Compound  Space group  Case  Functional  Remark  Cleavage energy [J/m2]
α-germanium monosulfide  -  free-standing 2D crystal, 3 layers  rev-vdW-DF2  doubtful  0.48
β-gallium(II) sulfide  -  free-standing 2D crystal, 3 layers  MACE-MPA-0+D3(BJ) (machine-learned potential)  -  0.33
monoclinic ordered W₀.₇₅Mo₀.₂₅S₁.₇₅Te₀.₂₅  Cm  free-standing 2D crystal, 1 layer  PBE+D3(BJ)  -  0.54
orthorhombic indium(I) iodide (InI)  Cmcm  free-standing 2D crystal, 1 layer  rev-vdW-DF2  -  0.35
hexagonal boron nitride (BN)  P-6m2  free-standing 2D crystal, 1 layer  rev-vdW-DF2  -  0.36
tetragonal MgSn₃O₄  I4mm  free-standing 2D crystal, 2 layers  rev-vdW-DF2  -  0.37
1T-SnSSe  -  free-standing 2D crystal, 4 layers  PBEsol+D3  -  0.38
rhombohedral Hf₃SSe₅  R3  free-standing 2D crystal, 1 layer  r²SCAN+D3(BJ)  -  0.33